Computed values

* (110)-oriented Ni2V3 surface in #139, 3.5 Å thick layer: BLYP near-Fermi-level density of states (DOS, window half-width ≈ 0.2 eV) 1.456 states/eV per atom
* MoN6Sc5 in #12, F dopant on a N site (site 2 of 2), 1-in-18 replacement: HSE06 (remark: doubtful: the cells may differ in a second way, such as a distortion that only some of them made, so their differences needn't come from the stated change) near-Fermi-level density of states (DOS, window half-width ≈ 0.4 eV) 0.185 states/eV per atom
* (11-20)-oriented B4CaNb surface in #191, 4.6 Å thick layer: SOGGA (remark: doubtful: it includes the strain energy of another functional's geometry) surface energy γ 2.9 J/m^2
* Cu2ZnHfS4 in P-42m: LDA arithmetic mean of the Voigt and Reuss shear moduli 19.94 GPa, Hill-averaged Young's modulus 56.05 GPa, elastic stiffness constant C11 122.2 GPa, elastic stiffness constant C12 93.73 GPa, elastic stiffness constant C13 86.44 GPa, elastic stiffness constant C33 114.5 GPa
* (110)-oriented Mg3Ru2Y4 surface in #10, 13.6 Å thick layer: HSE06 near-Fermi-level density of states (DOS, window half-width ≈ 0.2 eV) 0.559 states/eV per atom
* zinc-blende GaN, Br dopant on a N site, 1-in-16 replacement: WC (remark: doubtful: the moment doesn't fit the electron count, so bands are partly filled on this k-mesh) calculated largest eigenvalue gap in the neighborhood of the Fermi level 1.010 eV, calculated energy gap between occupied and unoccupied states 0.000 eV; vs measured: undoped GaN (zincblende, F-43m): band gap 3.3 eV (0 K)
* Mg2Pt6B in Fm-3m, neutral Mg vacancy, 36-atom cell: HSE06 near-Fermi-level density of states (DOS, window half-width ≈ 0.4 eV) 0.462 states/eV per atom
* PdZn3 in #139, neutral vacancy on the Pd sublattice, supercell size: 36 atoms, chemical potential limit: Zn-rich: PBEsol energy of formation 0.7 eV
* (11-20)-oriented AlLuMgO4 surface in #160, 6.7 Å thick layer: r²SCAN surface energy γ 1.3 J/m^2
* (110)-oriented β-C2CuRb surface, 9.5 Å thick layer: optB88-vdW (remark: doubtful: it includes the strain energy of another functional's geometry) surface energy γ 0.3 J/m^2
* Na2P2Th in #164: r²SCAN+D4+SOC calculated minimum vertical band gap 1.907 eV
* BaP2Pd8 in #12, neutral vacancy on the Pd sublattice (site 3 of 4), vs. pure elements, 33 atoms/cell: HSE06 (remark: doubtful: it includes the strain energy of another functional's geometry) energy of formation 1.5 eV
* CuPd3Pt2 in #123: MACE-MPA-0 (machine-learned potential) arithmetic mean of the Voigt and Reuss shear moduli 60.56 GPa, Hill-averaged Young's modulus 163.7 GPa, elastic stiffness constant C11 299.6 GPa, elastic stiffness constant C12 101.9 GPa, elastic stiffness constant C13 158.9 GPa, elastic stiffness constant C33 216.3 GPa
* AuCa2Sr in #62: PBEsol average volume per atom 34 Å^3/atom
* (001)-oriented Cu2GePd6 surface in #12, 15.4 Å thick layer: r²SCAN+SOC surface energy γ 1.9 J/m^2
* CuPdPtSn in #119, Ga dopant on a Pt site, 1-in-8 replacement: PBEsol substitution energy 1.2 eV
* Ge4SSeTe2 in #160: optB86b-vdW calculated largest eigenvalue gap in the neighborhood of the Fermi level 0.416 eV, calculated energy gap between occupied and unoccupied states 0.416 eV
* (100)-oriented Pu surface in #70, 9.6 Å thick layer: r²SCAN+SOC near-Fermi-level density of states (DOS, window half-width ≈ 0.2 eV) 2.384 states/eV per atom
* HfPdSn in #186, neutral interstitial H atom, vs. pure elements, 36 atoms/cell: PET-OMat-S (machine-learned potential) energy of formation 0.7 eV
* Ga4N3P in #160, neutral vacancy on the P sublattice, vs. pure elements, 32 atoms/cell: r²SCAN energy of formation 0.8 eV
* Ga2IrZr in #63, Sc dopant on a Zr site, 1-in-8 replacement: HSE06 near-Fermi-level density of states (DOS, window half-width ≈ 0.4 eV) 0.373 states/eV per atom
* Au7Ga4Y3 in #2, neutral vacancy on the Y sublattice (site 2 of 2), supercell size: 28 atoms: MS0 near-Fermi-level density of states (DOS, window half-width ≈ 0.4 eV) 0.428 states/eV per atom
* TaMn3Ni12 in P4/mmm: MACE-MPA-0 (machine-learned potential) compression modulus 201 GPa
* Sc3Pd2In3 in P-62m, (10-10) surface, 19.2 Å film: r²SCAN average distance from each atom to its closest neighbor 2.802 Å, height difference between the highest and lowest nuclei in the film 17.81 Å, shortest interatomic distance 2.711 Å
* (10-10)-oriented Al3CoTa2 surface in #194, 13.2 Å thick layer: PBEsol workfunction 4.1 eV
* Bi2Hf3In2Zr5 in #44: PBEsol formation energy from the elements -0.3 eV per atom
* (001)-oriented BiNiSe surface in #198, 12.3 Å thick layer: PBEsol surface energy γ 0.6 J/m^2
* MgRhSb in #216: HSE06 near-Fermi-level density of states (DOS, window half-width ≈ 0.4 eV) 0.482 states/eV per atom
* CmO2 in Fm-3m, Ta substituting for Cm, 1 in 8: PBEsol (remark: doubtful) near-Fermi-level density of states (DOS, window half-width ≈ 0.4 eV) 0.535 states/eV per atom, spin polarization near the Fermi level 100 %
* Co3Pt2Cu3 in Pmmm: r²SCAN lattice constant a 3.759 Å, cell length b 3.766 Å, lattice parameter c 7.107 Å
* ilmenite MgO3Ti, Cr dopant on a Ti site, 1-in-8 replacement: HSE06 lattice constant a 5.030 Å, lattice parameter c 13.85 Å, average distance from the dopant site to its 6 nearest neighbors 1.927 Å, ΔV/V (per-atom volumes) -0.650 %
* Cu4PbGeS4Se2 in Cm: PBEsol average volume per atom 20 Å^3/atom